{"formula": "Ba₂AgTe", "sg": "Cmcm", "xc": "r²SCAN+rVV10", "avg. Im ε_inter for λ from 800 to 2500 nm": 6.4}
{"formula": "SrAgAu₁₀", "sg": "Pmmm", "xc": "r2SCAN meta-GGA", "avg. Im ε_inter for λ from 800 to 2500 nm": 27}
{"formula": "V₂Co₃Ga₂", "sg": "R3̄m", "xc": "r2SCAN meta-GGA", "avg. Im ε_inter for λ from 800 to 2500 nm": 23}
{"formula": "Zr10GeBi6", "sg": "P-31m", "xc": "r2SCAN meta-GGA", "avg. Im ε_inter for λ from 800 to 2500 nm": 38}
{"formula": "Pt₂FeGa", "sg": "P4/mmm", "xc": "r2SCAN meta-GGA", "avg. Im ε_inter for λ from 800 to 2500 nm": 36}
{"formula": "Pd2PtAg2", "sg": "R-3m", "xc": "r2SCAN meta-GGA", "avg. Im ε_inter for λ from 800 to 2500 nm": 45}
{"formula": "TiPt₆Zn", "sg": "P4/mmm", "xc": "r2SCAN meta-GGA", "avg. Im ε_inter for λ from 800 to 2500 nm": 38}
{"formula": "La₃In₂Ga", "sg": "P3̄m1", "xc": "r2SCAN meta-GGA", "avg. Im ε_inter for λ from 800 to 2500 nm": 39}
{"formula": "Sr₂Ag₃InSb₄", "sg": "P4̄m2", "xc": "r²SCAN+rVV10", "avg. Im ε_inter for λ from 800 to 2500 nm": 8.5}
{"formula": "Hf₄CuC₃", "sg": "P6₃/mmc", "xc": "r2SCAN meta-GGA", "avg. Im ε_inter for λ from 800 to 2500 nm": 32}
{"formula": "Sc2AuGe2", "sg": "P4/mbm", "xc": "r2SCAN meta-GGA", "avg. Im ε_inter for λ from 800 to 2500 nm": 23}
{"formula": "Hf2CuBi", "sg": "P21/m", "xc": "r2SCAN meta-GGA", "avg. Im ε_inter for λ from 800 to 2500 nm": 23}